Simulation summary

| formula | symmetry | system | functional | remark | result | measured |
|---|---|---|---|---|---|---|
| HfZr2TiN4 | C2/m | +1% uniaxial strain along [001] | vdW-DF-cx | - | density of electronic states g(E) within roughly 0.2 eV on either side of the Fermi level 0.371 states/eV per atom | - |
| rhombohedral Hf2Zr2C3P | R-3m, no. 166 | - | PBE | - | density of electronic states g(E) within roughly 0.2 eV on either side of the Fermi level 0.160 states/eV per atom | - |
| rhombohedral Ti3V2CN4 | R-3m, no. 166 | - | LDA | - | density of electronic states g(E) within roughly 0.2 eV on either side of the Fermi level 0.484 states/eV per atom | - |
| trigonal InScMn2O6 | P-3m1, no. 164 | -2.4% isotropic strain within the (0001) plane | PBEsol | - | density of electronic states g(E) within roughly 0.2 eV on either side of the Fermi level 0.144 states/eV per atom; spin polarization ratio near the Fermi energy -34.32 %; maximum atom-resolved spin moment 3.282 μ_B; total energy per atom referenced to zero strain 13.34 meV per atom; average in-plane normal stress (+ tensile, − compressive) -7.741 GPa | - |
| tetragonal NdYAu2Bi4 | P4mm, no. 99 | - | PBEsol | - | density of electronic states g(E) within roughly 0.2 eV on either side of the Fermi level 0.924 states/eV per atom; spin polarization ratio near the Fermi energy 45.66 %; maximum atom-resolved spin moment 3.100 μ_B | - |
| tetragonal ordered HgTe0.5S0.5 | P4/mmm, no. 123 | lattice parameters set to Pb2TeS values | PBE | - | density of electronic states g(E) within roughly 0.2 eV on either side of the Fermi level 0.714 states/eV per atom; mean Fermi speed 4.547 10⁵ m/s | - |
| tetragonal Ti2CoCu | P4/mmm, no. 123 | - | BLYP | - | density of electronic states g(E) within roughly 0.2 eV on either side of the Fermi level 1.294 states/eV per atom; spin polarization ratio near the Fermi energy -1.23 % | - |
| trigonal TaV2CN2 | P3m1, no. 156 | - | LDA | - | density of electronic states g(E) within roughly 0.2 eV on either side of the Fermi level 0.530 states/eV per atom | - |
| tetragonal ScNbSn4 | I422, no. 97 | -0.75% isotropic strain within the (110) plane | optB88-vdW | - | density of electronic states g(E) within roughly 0.2 eV on either side of the Fermi level 0.726 states/eV per atom | - |
| hexagonal BiPd | P6_3/mmc, no. 194 | - | PBE | - | density of electronic states g(E) within roughly 0.2 eV on either side of the Fermi level 0.490 states/eV per atom | - |
| monoclinic AgAl3 | C2/m, no. 12 | +1.6% isotropic strain within the (001) plane | WC | doubtful: the k-mesh, or the interpolation on it, may be too coarse | density of electronic states g(E) within roughly 0.2 eV on either side of the Fermi level 0.317 states/eV per atom | - |
| rhombohedral MgPtO2 | R-3m, no. 166 | - | r²SCAN | - | density of electronic states g(E) within roughly 0.2 eV on either side of the Fermi level 1.207 states/eV per atom; mean Fermi speed 1.683 10⁵ m/s | - |
| hexagonal Cu2SnPd | P-6m2, no. 187 | - | PBE | - | density of electronic states g(E) within roughly 0.2 eV on either side of the Fermi level 0.473 states/eV per atom; polarization-averaged intraband plasma energy 7.023 eV; intraband plasma energy for polarisation parallel to the basal plane 7.078 eV; c-axis Drude plasma frequency 6.913 eV; directionally averaged resistivity–mean free path product 8.822 10⁻¹⁶ Ω m²; basal-plane ρλ 8.603 10⁻¹⁶ Ω m² | - |
| hexagonal NiFe | P-6m2, no. 187 | under +4.5% shear between [1-100] and [0001] | optB88-vdW | - | density of electronic states g(E) within roughly 0.2 eV on either side of the Fermi level 0.959 states/eV per atom; mean Fermi speed 3.074 10⁵ m/s; spin polarization ratio near the Fermi energy -52.88 %; maximum atom-resolved spin moment 2.433 μ_B; total energy per atom referenced to zero strain 4.478 meV per atom; shear stress σs 2.833 GPa | unstrained Fe0.5Ni0.5 (alloy, Fm-3m): ordered moment = 2.6 μB (for Fe, neutron diffraction and magnetometry) |
| rhombohedral Si4C3Ge | R3m, no. 160 | - | LDA | - | density of electronic states g(E) within roughly 0.2 eV on either side of the Fermi level 0.251 states/eV per atom | - |
| hexagonal MoReS2Se2 | P-6m2, no. 187 | +1% isotropic strain within the (0001) plane | r2SCAN+D3(BJ) | - | density of electronic states g(E) within roughly 0.2 eV on either side of the Fermi level 0.554 states/eV per atom; total energy per atom referenced to zero strain 2.001 meV per atom; average in-plane normal stress (+ tensile, − compressive) 1.498 GPa | - |
| cubic NiSi2 (nickel disilicide) | Fm-3m, no. 225 | uniaxially strained by +3.6% along [001], zero transverse strain | PBE | - | density of electronic states g(E) within roughly 0.2 eV on either side of the Fermi level 0.314 states/eV per atom; mean Fermi speed 6.848 10⁵ m/s; total energy per atom referenced to zero strain 9.239 meV per atom; longitudinal stress in uniaxial tension (+) or compression (−) 5.818 GPa | - |
| tetragonal MoVN2 | P4/mmm, no. 123 | - | PBE | - | density of electronic states g(E) within roughly 0.2 eV on either side of the Fermi level 0.808 states/eV per atom; mean Fermi speed 3.972 10⁵ m/s | - |
| rhombohedral TiWCSi | R3m, no. 160 | - | AM05 | - | density of electronic states g(E) within roughly 0.2 eV on either side of the Fermi level 0.739 states/eV per atom; mean Fermi speed 3.724 10⁵ m/s | - |
| CuGaCr2Se6 | R3 | +1% uniaxial strain along [0001] | PBE | - | density of electronic states g(E) within roughly 0.2 eV on either side of the Fermi level 0.338 states/eV per atom; spin polarization ratio near the Fermi energy 53.59 %; maximum atom-resolved spin moment 2.759 μ_B | - |
| cubic ordered Mg0.25Zn0.75S | Pm-3m, no. 221 | at a pressure of 7.5 GPa | PBE+D3(BJ) | doubtful | density of electronic states g(E) within roughly 0.2 eV on either side of the Fermi level 0.072 states/eV per atom | - |
| cubic PtPbSi | F-43m, no. 216 | - | AM05 | - | density of electronic states g(E) within roughly 0.2 eV on either side of the Fermi level 0.412 states/eV per atom; mean Fermi speed 8.182 10⁵ m/s | - |
| monoclinic Fe5Ni | C2/m, no. 12 | - | PBE | - | density of electronic states g(E) within roughly 0.2 eV on either side of the Fermi level 0.848 states/eV per atom; spin polarization ratio near the Fermi energy -44.63 %; maximum atom-resolved spin moment 2.591 μ_B | - |
| In2GeGa2Te5 | R3m | - | LDA | - | density of electronic states g(E) within roughly 0.2 eV on either side of the Fermi level 0.398 states/eV per atom | - |
| orthorhombic NiCu | Cmmm, no. 65 | - | LDA | doubtful | density of electronic states g(E) within roughly 0.2 eV on either side of the Fermi level 0.888 states/eV per atom | - |
| orthorhombic ZrMoPd6 | Pmm2, no. 25 | - | PBEsol | - | density of electronic states g(E) within roughly 0.2 eV on either side of the Fermi level 0.698 states/eV per atom | - |
| tetragonal Zn2InPO2 | I4/mmm, no. 139 | - | PBE | - | density of electronic states g(E) within roughly 0.2 eV on either side of the Fermi level 0.170 states/eV per atom | - |
| orthorhombic MoAg | Cmmm, no. 65 | ε_[100] = +1.2%, uniaxial | PBE | - | density of electronic states g(E) within roughly 0.2 eV on either side of the Fermi level 0.695 states/eV per atom; mean Fermi speed 5.644 10⁵ m/s; total energy per atom referenced to zero strain 0.346 meV per atom; longitudinal stress in uniaxial tension (+) or compression (−) 0.395 GPa | - |
| hexagonal HfGa | P-6m2, no. 187 | - | PBE | - | density of electronic states g(E) within roughly 0.2 eV on either side of the Fermi level 1.066 states/eV per atom; mean Fermi speed 3.951 10⁵ m/s | - |
| trigonal HfNbCN | P3m1, no. 156 | - | PBEsol | - | density of electronic states g(E) within roughly 0.2 eV on either side of the Fermi level 0.174 states/eV per atom; mean Fermi speed 4.756 10⁵ m/s | - |
| ZrNi2 | Fd-3m | at 3 GPa | LDA | - | density of electronic states g(E) within roughly 0.2 eV on either side of the Fermi level 1.036 states/eV per atom | - |
| monoclinic PdPt2NiSi4 | Pm, no. 6 | lattice parameters set to CoPt2NiSi4 values | revTPSS | - | density of electronic states g(E) within roughly 0.2 eV on either side of the Fermi level 0.278 states/eV per atom | - |